Q: What does r²SCAN give for BaHgIn3 in #107?
A: The ε_1 at 633 nm is -3.3 and the dielectric loss factor ε″ at 633 nm wavelength is 20.

Task: estimate the r²SCAN result for AsPt2Sc5 in #140.
Answer: ε_1 at 633 nm -2.4 and dielectric loss factor ε″ at 633 nm wavelength 13